Computed values

When a neutral C antisite on the N site (site 1 of 2) in Hf5ZrC4N2 in P3m1, #156 (48-atom cell) is calculated with HSEsol, the near-Fermi-level density of states (DOS, window half-width ≈ 0.4 eV) is 0.143 states/eV per atom.
When a neutral H interstitial in Nb3W5 in Im-3m (32-atom cell) is calculated with DFT-HSE06, the near-Fermi-level density of states (DOS, window half-width ≈ 0.4 eV) is 0.391 states/eV per atom.
When Ge substituting for As in Pd2AsTe in P21/c (1 in 8) is calculated with DFT-PBEsol, the near-Fermi-level density of states (DOS, window half-width ≈ 0.4 eV) is 0.463 states/eV per atom.
We ran HSE12s on HfMo3Se2Te6 in P3m1, #156 and found that its near-Fermi-level density of states (DOS, window half-width ≈ 0.4 eV) is 0.165 states/eV per atom.